Calculated properties

BOCl (Pca21, No. 29), non-spin-polarized | r2SCAN+rVV10 | formation energy: -1.9 eV atom⁻¹
La4Mn2PdRhO12 (P-1, No. 2) | r2SCAN+U | formation energy: -2.7 eV atom⁻¹
iron(II) iodide (FeI2) (Pnnm, No. 58) | r2SCAN+U | formation energy: -0.4 eV atom⁻¹ [lab value: FeI2 (P-3m1): formation enthalpy -24.2 kcal/mol (298 K)]
Ra2MgMoO6 (R-3m) | r2SCAN+rVV10 | formation energy: -2.8 eV atom⁻¹
Cs2PbSn (C2/c, No. 15) | r2SCAN+rVV10 | formation energy: -0.4 eV atom⁻¹
Li3PO2F4 (P-421m, No. 113) | DFT-HSE06 | formation energy: -2.8 eV atom⁻¹
CaLaC4 (C2/m, No. 12) | DFT-r2SCAN | formation energy: -0.2 eV atom⁻¹
SrCaAu2Si2 (P-6m2, No. 187) | DFT-r2SCAN | formation energy: -0.7 eV atom⁻¹
K3Mn4Co4As7 (P4/mmm) | DFT-r2SCAN | formation energy: -0.4 eV atom⁻¹
CsFeSe2 (I-42d) | r2SCAN+rVV10 | formation energy: -0.9 eV atom⁻¹
Al4O3(AsO4)2 (P-1, No. 2) | DFT-PBE | formation energy: -2.2 eV atom⁻¹
Ni5Be4P (R-3m, No. 166) | DFT-r2SCAN | formation energy: -0.4 eV atom⁻¹
HfTiCr2Ge2 (P-62m, No. 189) | DFT-r2SCAN | formation energy: -0.5 eV atom⁻¹
BaRhSi (P4/nmm) | DFT-PBE | formation energy: -0.8 eV atom⁻¹
Ti5O8(SO4)2 (I222, No. 23) | DFT-HSE06 | formation energy: -2.5 eV atom⁻¹
Sm2O2Se (P-3m1) | DFT-PBE | formation energy: -3.0 eV atom⁻¹
PbSnS2 (Pmc21) | DFT-r2SCAN | formation energy: -0.6 eV atom⁻¹
WMn2Co4Si (P4/mmm, No. 123) | DFT-r2SCAN | formation energy: -0.2 eV atom⁻¹
ZnNiTcO4 (Imm2, No. 44) | r2SCAN+U | formation energy: -1.6 eV atom⁻¹
ferric chloride (FeCl3) (Imm2, No. 44) | r2SCAN+U+rVV10 | formation energy: -1.0 eV atom⁻¹ [lab value: FeCl3 (R-3): formation enthalpy -1.0351 eV/atom (298.15 K)]
MnCu (P4/nmm, No. 129) | r2SCAN+rVV10 | formation energy: -0.1 eV atom⁻¹
NiFeO(AsO4) (C2/c, No. 15) | DFT-HSE06 | formation energy: -1.5 eV atom⁻¹
CuPdO2 (Pmna, No. 53) | DFT-PBE | formation energy: -0.5 eV atom⁻¹
MnCuP (Pnma) | r2SCAN+rVV10 | formation energy: -0.4 eV atom⁻¹